Simulation summary

a free-standing (101) film of 8 cation layers cut from polar orthorhombic (Pca21) Hf0.5Zr0.5O2, polar axis c, Hf and Zr in alternate planes, with 1 × (O replaced by N on the positive face and O replaced by F on the negative face) per 37 Å² cell; r2SCAN+rVV10 (remark: not checked against measurements); mean bond length of N bound to 4 cations (inside the film) 2.15 Å; mean Bader charge of N bound to 4 cations (inside the film) -1.65 e
a free-standing (001) film of 4 cation layers cut from monoclinic (P21/c) HfO2, in-plane lattice relaxed, with areas as cut, bare; r2SCAN+rVV10 (remark: not checked against measurements; the film left that phase as it relaxed, and what it became depends on the search); average bond length d_avg in cation layer 1 from the surface (mean of both sides of the slab) 2.060 angstrom; average bond length d_avg in cation layer 2 from the surface (mean of both sides of the slab) 2.102 angstrom
the reaction Cu(acac)2* → Cu(acac)* + acac* on Al-terminated θ-CuAl2(001) precovered with 2.7 CH3CH(CH2)CH3 per nm², 1.83 nm² cell, acac: acetylacetonate; r2SCAN+rVV10//rev-vdW-DF2 (remark: the same calculation in rev-vdW-DF2 missed its lab check on clean surfaces' barriers; the surface itself rearranges; the layer rearranges into a higher form than its reference, and a lower one may exist; the search may have missed a lower arrangement of the layer; the clean surface's value is doubtful); transition-state energy relative to that on the clean surface, both referenced to the gas phase 0.04 eV
B4 zinc monoxide, Pd substituting for Zn (PdZn), spin magnetic moments of 2 and 1 μB in charge states 0 and -1, respectively; HISS (remark: such values missed their lab check); 0 K emission peak width (FWHM) for capture of a VBM hole by the -1 charge state 0.44 eV
alpha-quartz silicon(IV) oxide (space group No. 154), N-C pair (NO–CO), charge 0, spin 1/2, about C1 symmetry, nucleus: O with 2 Si at 1.61 to 1.62 Å, 2.75 Å from the atom with the most spin; HSE06 hybrid DFT; ¹⁷O A_iso -5.18 MHz; uniaxial hyperfine constant b of the oxygen-17 nucleus (A∥ = a + 2b) -3.39 MHz; ¹⁷O nuclear quadrupole coupling e²Qq/h -5.02 MHz; EFG asymmetry (V_xx − V_yy)/V_zz 0.33; local spin population from Voronoi analysis 0.019 electrons; spin-up minus spin-down s occupation in the atom's PAW sphere 0.001 electrons
InGaZnO₄ in the amorphous phase, Ga atom (bonded to 4 O; 3.11 Å from the defect) at an O vacancy holding two H (charge +2; as one H on metal and a hydroxyl; the missing O was bonded to 3 In and 1 Zn; nearest metals Zn at 1.7 Å, In at 2.2 Å, In at 2.3 Å, In at 2.5 Å and Zn at 3.0 Å); r2SCAN meta-GGA (remark: such values missed their lab check; a learned potential made the glass); ⁷¹Ga NMR quadrupolar coupling parameter C_Q -18.6 MHz; electric-field-gradient (EFG) asymmetry η 0.36
N on O's site in amorphous In-Zn oxide (In:Zn = 1:1), at an O site originally bonded to Zn at 1.92 Å, Zn at 1.96 Å, Zn at 2.04 Å, In at 2.21 Å, Fermi level at the conduction band minimum, against ½N2 and ½O2; r2SCAN meta-GGA (remark: a learned potential made the glass; not checked against measurements, and a related check on crystals missed; one site in one model; includes a lasting rearrangement of the glass); E^f (q = +1) 4.51 eV
interstitial O in a stack of amorphous HfO2 between W(110) electrodes, 2.2 Å from the electrode's outer plane at interface 2, 8.8×10¹³ per cm²; LAK (remark: one site in one model; includes another atom's leaving its site); defect-to-electrode electron transfer (Bader charge analysis) -0.97; Bader charge on O -1.35 e
amorphous Al2O3 with 7.2 OH per nm², reaction [C5H7O2]* + Mo(CO)6 → [C5H7O2]Mo(CO)5* + CO at a full inhibitor layer of acetylacetone (enol) (bound by Hacac + OH* → C5H7O2* + H2O; 3.6 per nm²), less one molecule per cell,, 1.11 nm² cell, gas at 10 Pa; transition-state theory on optB88-vdW//r2SCAN+rVV10 (remark: not checked against measurements; one patch of a glass that a learned potential made; the slab has a lower form; with estimated vibrations); Arrhenius activation energy of the reaction from the adsorbed state at 250 °C 1.25 eV; log k (base 10, k in s⁻¹) for the surface reaction from the adsorbed state at 250 °C 1.3; log10 k_r (reverse reaction, k_r in s⁻¹) at 250 °C 8.0; decadic logarithm of the reaction probability per incident molecule at 250 °C -10.0
pristine Ru(0001), reaction [C4H11O3P]* + Ru(dmbd)(CO)3 → [C4H11O3P]Ru(dmbd)(CO)2* + CO (Ru(dmbd)(CO)3 = tricarbonyl(2,3-dimethylbutadiene)ruthenium) at a full inhibitor layer of butylphosphonic acid (bound by BuPO3H2 → PC4H10O3* + ½ H2; 5.7 per nm²), slab cell with a surface area of 1.57 nm²; optB88-vdW//r2SCAN+rVV10 (remark: not checked against measurements; from a constrained structure, not a true saddle; the reference layer relaxed to a lower form); transition-state energy relative to the separated reactants 6.33 eV; reaction barrier from the adsorbed state 7.00 eV
elemental silicon-I, Re in an interstitial position (Reᵢ), charge 0, spin 1/2, about D2 symmetry, nucleus: Si with 4 Si at 2.35 to 2.39 Å and 1 Re at 2.72 Å, 2.72 Å from the atom with the most spin, mean of 2 alike, the higher in isotropic coupling's size of 2 such; PBEsol on HSE06 geometries (remark: not a gapped ground state in this method; sensitive to the k-mesh); local spin population from Voronoi analysis 0.013 electrons
Cu (copper) (space group No. 225), Ti-Cl pair (Ti on Cu's site and Cl on Cu's site), 108 atoms in the defect-free supercell; PBEsol on rescaled r2SCAN geometries (remark: not checked against measurements; only an order of magnitude, with no vibrational entropy); base-10 logarithm of the mass-action constant for pair formation at 100 °C (dilute solution, concentrations per host atom) 4.4; base-10 logarithm of the mass-action constant for pair formation at 400 °C (dilute solution, concentrations per host atom) 2.9
reaction [Ge(OH)₆]²⁻ + C₆H₆O₂ ⇌ [Ge(C₆H₄O₂)(OH)₄]²⁻ + 2 H₂O in aqueous solution, ligand, in any protonation state: catecholate; PBE0-D3(BJ)/SMD//B3LYP-D4 with 12 explicit outer waters (remark: not checked against measurements, and ωB97M-V/SMD's mean absolute error on binding constants is 1.8 log units); log K at 25 °C 11.3
Mo vacancy near the interface of h-BN on monolayer MoS2, 3.1 Å from interface 2 on the monolayer MoS₂ side, 6-fold S-coordinated site; HISS (remark: one site in one model; one charge is only metastable; the carrier is trapped on other atoms nearby; not converged with the cell's size; a broken-symmetry spin state; the same calculation in HSE06 missed its lab check); energy separation from the monolayer MoS₂ VBM up to the (+2/+1) transition level -0.39 eV
the reaction cyclo[CCCCHCH(O)CH]* + O* → cyclo[CCCCCH(O)CH]* + OH* on Mo(110); rev-vdW-DF2 (remark: not checked against measurements); energy change of the surface reaction, each species adsorbed on its own 0.94 eV
t-HfO₂ (space group P42/nmc) with uncompensated vacancies on 1.56% of the O sublattice, Hf₃₂O₆₃ supercell in its lowest-energy orientation, clamped to the +2% biaxially strained (111) plane of the polar phase; DFT (PBEsol) (remark: not checked against measurements; the tetragonal cell is distorted, and is tetragonal only on average); smallest of the three pseudocubic lattice parameters 5.072 angstrom; intermediate pseudo-cubic cell parameter 5.076 angstrom; pseudocubic long-axis length 5.193 angstrom
the reaction H2O* + I* → HI* + OH* on Ni(111); RPBE//rev-vdW-DF2; activation barrier from reactants adsorbed at infinite separation 1.95 eV
polar dissociation of an isolated MgClI molecule to MgCl⁺ and I⁻ by electron impact; PBE0-D3(BJ)//ωB97X-D3(BJ) (remark: not checked against measurements); thermochemical threshold E_th(0 K) 8.18 eV
the reaction Sc(C2H5)I2* + H* → ScI2* + C2H6* on Al/Sc-terminated Al3Sc(111); rev-vdW-DF2 (remark: the saddle is only one stage's, and another may be higher; DFT didn't follow the whole path); length of the breaking Sc-C bond in the transition state 2.33 angstrom; C···H distance in the TS geometry (bond making) 1.63 angstrom; rigid-slab imaginary frequency at the first-order saddle point, given as a positive number 837 cm^-1; net atomic Bader charges summed over the adsorbate in the transition state -0.67 e; ZPE difference between transition state and initial state -0.01 eV
an isolated pair of neutral Zn and Cd atoms, lowest electronic state found, relative to the separate atoms; scalar-relativistic PBE0 (remark: not checked against measurements); interaction energy at a separation of 0.35 Å 6004.0 eV; interaction energy at a separation of 0.4 Å 4188.1 eV; interaction energy at a separation of 0.45 Å 3023.4 eV; interaction energy at a separation of 0.5 Å 2161.1 eV; interaction energy at a separation of 0.6 Å 1144.6 eV; interaction energy at a separation of 0.7 Å 660.3 eV
gas-phase DI process e⁻ + MoCl₅(OH) → 2e⁻ + MoCl₅⁺ + OH; B2GP-PLYP-D3(BJ)//ωB97X-D3(BJ) (remark: not checked against measurements); thermochemical threshold E_th(0 K) 11.06 eV
Ga-site-doped GaAs (F-43m) with 3.4×10²⁰ Be atoms per cm³ (1.56% of that sublattice), neutral dopants in a periodic supercell, undoped r2SCAN lattice parameters, without SOC; TASK on r2SCAN geometries (remark: the same calculation in HSE06 missed its lab check); energy upshift ΔE of the fundamental absorption edge 0.290 eV; optical m* for p-type carriers 0.389 m_e; unscreened plasma frequency 1.10 eV
β-Si₃N₄(0001) slab terminated by 6.0 NH₂ and 6.0 NH per square nanometer of surface, surface N atom (bonded to H and Si, and to Mo of the adsorbate; donating an H bond to N; level with the adsorbate-free surface's top heavy atom) beside the adsorbed product of the step N-H* + Mo(NtBu)2(NMe2)2 → N-Mo(NtBu)2(NMe2)* + HNMe2, coverage 0.67 × 10¹⁴ cm⁻²; r2SCAN+rVV10 (remark: the product may have lower forms); N-H bond distance 1.02 angstrom; N-Si bond distance 1.73 angstrom; N(surface)-Mo(adsorbate) bond distance 1.97 angstrom; r(H···N) as hydrogen-bond donor 2.08 angstrom
NH₃ adsorbed on the clean m-ZrO₂(001) surface, non-dissociative adsorption, θ = 0.93 nm⁻²; ωB97M-V//r2SCAN+rVV10 (remark: the surface is metastable, as it has a lower form); E_slab+ads − E_slab − E_ads,free -1.53 eV
[Hf(NH₃)(OH)₄(H₂O)] in aqueous solution, singlet state, distorted octahedral geometry; B3LYP-D4/C-PCM with no outer waters; length of the O–H bond to the most positive H atom 0.971 angstrom; ZPE correction 286.5 kJ mol⁻¹; coordination number of Hf 6
CoSi₂ (cobalt disilicide), (113) face, CaF₂ structure, non-reconstructed, cut off-axis from (111), complete Si–Co–Si sandwich atop each terrace, step-edge termination of minimum PBEsol energy midway between the Si-rich and Co-rich limits, fewest neighbors on Si (5), 1 more Si per edge repeat than bulk and terraces account for; DFT (PBEsol) (remark: not checked against measurements); work function Φ 4.73 eV
a-Ga-Zn-O (Ga:Zn = 1:1) containing an H_i defect, Δμ = 0 relative to ½H₂, E_F = CBM, sample 6 with 162 atoms; r2SCAN meta-GGA (remark: a learned potential made the glass; the activation energy is too high, to judge by measurements); formation energy of the most stable site plus percolation barrier for migration, charge +1 0.63 eV
B2 NiAl (space group Pm-3m), Mg on Al's site; DFT (PBEsol) (remark: not checked against measurements); trace of the relaxation volume tensor 3.2 Å^3; slope of the defect formation energy versus biaxial strain in the (001) plane (tensile positive) -24 meV/%; formation energy change per unit tensile strain under [100] uniaxial stress -7 meV/%
isolated neutral S–Co atom pair, lowest-energy electronic solution found, head-on encounter, energy as E_CM; scalar-relativistic Hartree-Fock (remark: not checked against measurements); minimum interatomic separation R_min in a collision at 1 eV 1.763 angstrom; minimum interatomic separation R_min in a collision at 3 eV 1.632 angstrom; minimum interatomic separation R_min in a collision at 10 eV 1.416 angstrom; minimum interatomic separation R_min in a collision at 30 eV 1.167 angstrom; minimum interatomic separation R_min in a collision at 100 eV 0.891 angstrom; minimum interatomic separation R_min in a collision at 300 eV 0.688 angstrom
cleavage of chlorine from surface-bound SiH₂Cl, with SiH₂ and Cl both staying adsorbed, on TaSi₂(101̄2) terminated by silicon; optB88-vdW//rev-vdW-DF2 (remark: the same calculation in rev-vdW-DF2 missed its lab check); forward activation barrier from the adsorbed reactant 0.16 eV
one Ru atom filling a single Si vacancy in the uppermost plane of the Co/Si-terminated CoSi (100) facet; BEEF-vdW on rescaled rev-vdW-DF2 geometries (remark: the same calculation in rev-vdW-DF2 missed its lab check on pure metals; the clean slab may be magnetic); substitution energy of Ru for Si relative to bulk Ru and bulk Si 2.09 eV
gas-phase oxidative addition RhCp(CO) + H2 → RhH2Cp(CO); CCSD(T)//ωB97X-D3(BJ) (remark: the same calculation in ωB97M-V missed its lab check on transition metals' reaction enthalpies); ΔH_r(T = 298 K) -161.6 kJ mol⁻¹